Simulation summary

1. bare W(110), Cl atom (bonded to 3 W of the surface; one of 3 alike) of reacted SiCl4 (split into ClSi (on W) and 3 × Cl (on W)), coverage 0.88 per nm²: r2SCAN+rVV10 (remark: other products may be lower) smallest r(Cl–W) to a substrate atom 2.47 Å, maximum bond length r<sub>max</sub>(Cl–W_surf) 2.61 Å, vertical distance above the highest heavy atom of the adsorbate-free surface 1.9 Å